Simulation summary

- Ti4TaZn5 (space group P4/mmm): DFT (r2SCAN) formation energy -0.22 eV/atom
- Cs2As3 (space group Fmmm): r2SCAN+rVV10 formation energy -0.59 eV/atom
- Ca2PtAu3Al4 (space group P-4m2): DFT (r2SCAN) formation energy -0.78 eV/atom
- Y2Mg3Pd2 (space group C2/m): DFT (r2SCAN) formation energy -0.55 eV/atom